monolayer In₂Se₃ with the α-In₂Se₃-type structure, in a form that is polar, but stacked as AbBaC, on the polar form's lattice | DFT (LDA) (remark: not checked against measurements) | energy relative to the polar form: 10.82 meV per 5-atom cell
Ga₂Se₃ monolayer in the α-In₂Se₃ structural family, at +2% biaxial strain, in a form that is polar, but stacked as AbBaC, on the polar form's lattice | DFT-r2SCAN (remark: not checked against measurements) | energy relative to the polar form: 4.49 meV per 5-atom cell